[r2SCAN meta-GGA] (112)-oriented AcRhAlSi2 surface [I4mm]: surface energy = 1.25 J/m2
[r2SCAN meta-GGA] V2ZnGaN [P3m1]: formation energy = -0.62 eV/atom
[r2SCAN meta-GGA] Si2O(BO3)2 [P-3]: formation energy = -2.77 eV/atom
[r2SCAN meta-GGA] BeCN2 [Pna21]: volume = 6.1 Å³/atom
[HSE06+D3] chalcopyrite ZnSiAs2: magnetic moment = 0.00 μB/atom
[r2SCAN meta-GGA] (001)-oriented CaNi2B2 surface [I4/mmm], spin polarisation off: surface energy = 1.44 J/m2
[VASP (PBE) with frozen cores] W-10Re (strain ε = 0) (remark: counted from the easy core): energy of the hard core = 110 meV per b
[DFT (PBE)] CsSrGe2 [Pmmn]: density = 4.29 g/cm³, energy above competing phases = 74 meV/atom, cohesive energy = 2.80 eV/atom, states at Fermi level = 0.61 per eV per atom
[our DFT code (r2SCAN)] WS2, doped with 10^20.6 cm⁻³ Nb, grown at 1100 °C with anion share 0.75 and 10^−3.5 bar of hydrogen, annealed at 425 °C (remark: hydrogen from H2 or its compound with the anion, whichever gives it the lower chemical potential; in holes, at the solubility limit): log10 of the doping limit per cm³ = 20.84
[HSE06 hybrid DFT] Pr4Zn2P2O5 [P63mc] (remark: 4f levels left out): calculated band gap = 1.88 eV
[DD-r2SCANH] ScSiS3 [R-3]: calculated band gap = 2.49 eV
[HSE06+D3] Te5O12F6 [P-3]: formation energy = -1.23 eV/atom